First-principles data

Within a collision-limit estimate on ωB97M-V//PBE0-D3(BJ), the gas-phase reaction [SiH2]2 → 2 SiH2 (remark: not checked against measurements) is found to have a log10 of an upper bound on the high-pressure rate constant in s⁻¹ (200 °C) of -8.7, a log10 of an upper bound on the high-pressure rate constant in s⁻¹ (300 °C) of -4.2 and a log10 of an upper bound on the high-pressure rate constant in s⁻¹ (400 °C) of -1.1.